Calculated properties

According to DFT-PBEsol, the (1 0 0) CdHgOSe surface (Pca2₁) (6.7 Å thin film) has a calculated VBM–CBM gap of 0.69 eV.
According to PET-OMAD-S (machine-learned potential), a neutral sulfur vacancy (site 3 of 4) in Nb₂S₈TaW (Imm2) (24-site supercell, all Δμ = 0 relative to the elemental phases) (remark: doubtful: it includes the strain energy of another functional's geometry) has an E_form of 2.66 eV.
At the rev-vdW-DF2 level, Hf₃In₃Ti₂ (P6₃/mcm) shows an electronic DOS in a window of about ±0.4 eV centered on the Fermi energy of 1.052 states/eV per atom.
According to DFT-r2SCAN, the (10-10) surface of Ca2Pd3Sb (P63/mmc) (4.8 Å film) has an electronic DOS in a window of about ±0.2 eV centered on the Fermi energy of 0.626 states/eV per atom.